DFT results

GAM gives Ca7Pd2Au2 [Imm2] a near-Fermi-level density of states (DOS, window half-width ≈ 0.4 eV) of 0.566 states/eV per atom. r2SCAN meta-GGA gives the neutral Te self-interstitial in Mo3ReS6Te2 [Pmm2] (24 atoms per supercell) a near-Fermi-level density of states (DOS, window half-width ≈ 0.4 eV) of 0.191 states/eV per atom. WC gives an As dopant on a P site (next to 2 Pd and 2 Si) in PdSi2P3 [Imm2] (1 out of 15) a near-Fermi-level density of states (DOS, window half-width ≈ 0.4 eV) of 0.154 states/eV per atom. DFT (PBEsol) predicts that a neutral Ti-on-Nb antisite (next to 4 Nb, 2 Ta and 2 Ti) in TiTaNb3 [P-1] (30-atom cell) has a near-Fermi-level density of states (DOS, window half-width ≈ 0.4 eV) of 1.440 states/eV per atom. GFN1-xTB (tight binding) predicts that a neutral missing S atom (site 1 of 5) in Mo3ReS5Se3 [Cm] (24 atoms per supercell) (remark: doubtful: it relaxed to a cell whose proportions differ from the given one's by over 8%) has a near-Fermi-level density of states (DOS, window half-width ≈ 0.4 eV) of 0.408 states/eV per atom. r2SCAN meta-GGA predicts that a neutral missing Cs atom in CsSnSb [C2/m] (36 atoms per supercell) has a near-Fermi-level density of states (DOS, window half-width ≈ 0.4 eV) of 0.197 states/eV per atom. DFT (PBEsol) predicts that a neutral missing Al atom (next to 6 Al and 8 Sc) in Sc4IrAl3 [Pmmm] (32 atoms per supercell) has a near-Fermi-level density of states (DOS, window half-width ≈ 0.4 eV) of 0.507 states/eV per atom. AM05 predicts that Pd3Te2 [R32] has a near-Fermi-level density of states (DOS, window half-width ≈ 0.4 eV) of 0.386 states/eV per atom. r2SCAN meta-GGA predicts that Ga substituting for In in Lu2Ni2In [P4/mbm] (1 in 6) has a near-Fermi-level density of states (DOS, window half-width ≈ 0.4 eV) of 0.645 states/eV per atom. HSE06 hybrid DFT gives a neutral missing Zn atom (14-fold site) in Cu4Zn8Sn [C2/m] (26 atoms per supercell) a near-Fermi-level density of states (DOS, window half-width ≈ 0.4 eV) of 0.246 states/eV per atom. HSE06+D3(BJ) predicts that a neutral missing S atom (next to 2 Cu and 1 S) in AgCuS6 [P-1] (32 atoms per supercell) has a near-Fermi-level density of states (DOS, window half-width ≈ 0.4 eV) of 0.260 states/eV per atom. BEEF-vdW gives a Mn dopant on a Cu site in Hf3Cu2Al7 [C2/m] (1 out of 6) a near-Fermi-level density of states (DOS, window half-width ≈ 0.4 eV) of 0.359 states/eV per atom. optB88-vdW predicts that Sn2Ge3C [Cm] has a near-Fermi-level density of states (DOS, window half-width ≈ 0.4 eV) of 0.080 states/eV per atom. HSE06 hybrid DFT predicts that a neutral Tl vacancy (site 2 of 2) in AuTlSb [Pna21] (24-atom cell) has a near-Fermi-level density of states (DOS, window half-width ≈ 0.4 eV) of 0.256 states/eV per atom. DFT (PBEsol) predicts that Zr2Nb2CN [P4mm] has a near-Fermi-level density of states (DOS, window half-width ≈ 0.4 eV) of 0.741 states/eV per atom. PBEsol+SOC predicts that Fe6NiPtN2 [Fm-3m] has a near-Fermi-level density of states (DOS, window half-width ≈ 0.4 eV) of 0.977 states/eV per atom, a maximum atom-resolved spin moment of 2.460 μB and a largest orbital moment magnitude on any atom of 0.119 μB. HSE06 hybrid DFT gives hexagonal YSi2 a near-Fermi-level density of states (DOS, window half-width ≈ 0.4 eV) of 0.451 states/eV per atom. BEEF-vdW predicts that a neutral missing N atom (site 2 of 3) in Hf5TiN5 [C2/m] (33 atoms per supercell) has a near-Fermi-level density of states (DOS, window half-width ≈ 0.4 eV) of 0.412 states/eV per atom. r2SCAN meta-GGA predicts that a neutral missing Ir atom (site 3 of 3) in Y2Ir4GaGe3 [P-4m2] (30 atoms per supercell) has a near-Fermi-level density of states (DOS, window half-width ≈ 0.4 eV) of 0.443 states/eV per atom. r2SCAN meta-GGA gives Zn substituting for V in V [Im-3m] (1 in 32) a near-Fermi-level density of states (DOS, window half-width ≈ 0.4 eV) of 1.461 states/eV per atom. r2SCAN+rVV10 predicts that Ta5AlSi2 [I4/mcm] has a near-Fermi-level density of states (DOS, window half-width ≈ 0.4 eV) of 0.257 states/eV per atom. optB88-vdW gives Cd substituting for Ca in Ca2PdAu [P4/mmm] (1 in 16) a near-Fermi-level density of states (DOS, window half-width ≈ 0.4 eV) of 0.425 states/eV per atom. HSE06 hybrid DFT gives a neutral Al-on-C antisite in AlNbCN [P3m1] (36-atom cell) a near-Fermi-level density of states (DOS, window half-width ≈ 0.4 eV) of 0.285 states/eV per atom. r2SCAN meta-GGA predicts that TaRu6Al5 [C2/m] has a near-Fermi-level density of states (DOS, window half-width ≈ 0.4 eV) of 0.617 states/eV per atom. r2SCAN meta-GGA predicts that WMoRu4Ir2 [Amm2] has a near-Fermi-level density of states (DOS, window half-width ≈ 0.4 eV) of 0.664 states/eV per atom. r2SCAN meta-GGA predicts that As substituting for Si in YRh4Si2 [P42/mnm] (1 in 8) has a near-Fermi-level density of states (DOS, window half-width ≈ 0.4 eV) of 0.590 states/eV per atom. DFT (PBEsol) gives an Ir dopant on a Ru site in Ba3Ru2NiO9 [P-3m1] (1 out of 4) (remark: not the ground state; doubtful) a near-Fermi-level density of states (DOS, window half-width ≈ 0.4 eV) of 0.501 states/eV per atom, a spin polarization ratio near the Fermi energy of -2.72 %, a net spin magnetisation per cell of 9.875 μB and a maximum atom-resolved spin moment of 1.568 μB. HSE12 gives a neutral Zr vacancy in ZrCo4Au [F-43m] (24-atom cell) a near-Fermi-level density of states (DOS, window half-width ≈ 0.4 eV) of 0.304 states/eV per atom, a spin polarization ratio near the Fermi energy of -6.15 %, a net spin magnetisation per cell of 30.76 μB and a maximum atom-resolved spin moment of 2.141 μB. DFT (PBEsol) gives a N dopant on a C site in YRhBC [P4/nmm] (1 out of 8) a near-Fermi-level density of states (DOS, window half-width ≈ 0.4 eV) of 0.403 states/eV per atom. r2SCAN+rVV10 predicts that a neutral Co vacancy in Co4SnSb12 [Im-3] (34-atom cell) has a near-Fermi-level density of states (DOS, window half-width ≈ 0.4 eV) of 0.367 states/eV per atom. HSE06 hybrid DFT gives a Co dopant on a Pd site (6-fold site) in Pd2Ge3 [Pnma] (6.25% Co-doped) a near-Fermi-level density of states (DOS, window half-width ≈ 0.4 eV) of 0.202 states/eV per atom. TM gives a neutral H interstitial in CaMg8Cu4 [C2/m] (26 atoms per supercell) a near-Fermi-level density of states (DOS, window half-width ≈ 0.4 eV) of 0.410 states/eV per atom.